Computed values

U4Tc7Si6 (Im-3m); r2SCAN; theoretical bandgap energy: 0.0 eV
tetragonal SrTiO3 (I4/mcm), point defect La_{Sr}, in the growth that favours it most; r2SCAN with HSE06 band edges (remark: further charges may be stable; By its imaginary polar vibration the perfect crystal would distort at 0 K, and these numbers are for the undistorted form); ΔE_f(q = +1) with the Fermi energy at the VBM: -3.25 eV; ΔE_f(q = 0) with the Fermi energy at the VBM: 0.14 eV
intermetallic TiRhPt2 (P4/mmm); r2SCAN; ΔE_f: -0.9 eV atom⁻¹
ferroelectric orthorhombic HfO2, (Si_{Hf} + Ta_{Hf}) complex; HSE06 (remark: some electrons of Si_Hf–Ta_Hf(-7) may be the host's own; Si_Hf–Ta_Hf(-7) may not be converged; shallow levels aren't counted); minimum stable charge: -7 e
epsilon-Ti2N (P42/mnm), (110) surface, ending in Ti over Ti2N2; r2SCAN; perpendicular relaxation of the outermost titanium atoms away from the slab's central plane: -0.14 angstrom
Ga2SbP (I-42d), P vacancy, in the growth that favours it most; r2SCAN with HSE06 band edges; ΔE_f(q = -3) with the Fermi energy at the VBM: 5.43 eV
4H-SiC, Sc substituting for Si adjacent to vanadium substituting for Si; HSE06 (remark: shallow levels aren't counted); highest stable charge state: 1 e; minimum stable charge: -2 e
barium zirconium nitride (Ba4ZrN4) (P-1), (-113) face, outermost layer N (out of Ba2ZrN2), subsurface Ba (out of BaN), N (out of BaN), Ba2ZrN (out of Ba2ZrN2) and BaN; r2SCAN; energy of the lowest unoccupied surface state below the CBM: 0.76 eV; azimuthally averaged tensile surface stress: 0.9 N/m
wurtz-kesterite Li2ZnSnSe4, point defect V_{Se}, site 2a at 0.87 0.35 0.75; r2SCAN with HSE06 band edges (remark: further charges may be stable); (2+/+) charge transition level above the VBM: 0.57 eV; (2+/+) charge transition level below the CBM: 2.00 eV; (+/0) charge transition level above the VBM: 0.77 eV; (+/0) charge transition level below the CBM: 1.80 eV
barium magnesium telluride (BaMgTe2) (Pnma), point defect Te_{i}, in the growth that favours it most; r2SCAN+rVV10 with HSE06 band edges (remark: further charges may be stable); ΔE_f(q = 0) with the Fermi energy at the VBM: 1.15 eV; ΔE_f(q = -1) with the Fermi energy at the VBM: 2.77 eV; ΔE_f(q = -2) with the Fermi energy at the VBM: 4.47 eV
intermetallic ErMn4Al8(110) slab (I4/mmm), outermost layer a half-occupied layer of Mn, subsurface 2 Al; r2SCAN; work function Φ: 4.4 eV
intermetallic Ni2Ga3 (P-3m1), point defect V_{Ni}^{0}, Ni-rich; r2SCAN; formation enthalpy: 1.2 eV
rock-salt PbTe, point defect Tl_{Pb}, in the growth that favours it most; r2SCAN+rVV10 with HSE06 band edges (remark: further charges may be stable); E_form (E_F at midgap): -0.17 eV
ZrAs (Fm-3m), (110) surface, ending in half a plane of ZrAs over ZrAs; r2SCAN; work function Φ: 3.8 eV
theta-Al2O3 (C2/m), F on O's site next to N on O's site; r2SCAN; ΔE relative to the closest pair (lowest found, q = 0, d = 3.86 Å): 0.26 eV; ΔE relative to the closest pair (lowest found, q = 0, d = 4.24 Å): 0.48 eV
B2 C1 Ni2 Yb1(001) slab (I4/mmm), outermost layer YbC, subsurface B; r2SCAN; work function Φ: 3.1 eV
barium strontium manganese selenide (BaSrMnSe3) (Pnma), (101) face, outermost layer Mn, subsurface 3 Se; r2SCAN+rVV10; azimuthally averaged tensile surface stress: 0.5 N/m
barium germanide (Ba2Ge) (Pnma), (100) face, outermost layer Ba, subsurface Ba; r2SCAN; perpendicular relaxation of the outermost barium atoms away from the slab's central plane: -0.58 angstrom
cesium magnesium hydride (CsMgH3) (R-3m), point defect Cu_{Mg}, site 6c at 0 0 0.38; r2SCAN with HSE06 band edges (remark: further charges may be stable); ZPL energy for hole capture by the 0 charge state: 2.33 eV; relaxation energy E_rel (hole capture, initial charge 0): 1.51 eV
ordered Mg0.25Zn0.75S(110) slab (P-43m), outermost layer MgZnS2, subsurface Zn2S2, from the bulk band edges; HSE06; E_vac − E_VBM: 6.7 eV
2H-WSe2, point defect Cl_{Se}; HSE06; emission bandwidth at 300 K for hole capture by a center of charge 0: 0.24 eV
α-quartz SiO2, (C_{Si} + Na_{i}) complex; HSE06 (remark: the host may rearrange around C_Si–Na_i(-1); C_Si–Na_i can rearrange into a lower defect); net magnetic moment of the defect with charge -1: 0 μ_B
C12H12Br3N2Sb (P-1), (-111) surface, ending in H (out of CH2) over H, half a plane of H, half a plane of H, CH (out of CH2) and C, from the bulk band edges; r2SCAN+rVV10; electron affinity χ: 2.8 eV
chalcopyrite AgInS2 (I-42d), (110) surface, ending in AgInS2 over AgInS2, from the bulk band edges; r2SCAN; electron affinity χ: 5.1 eV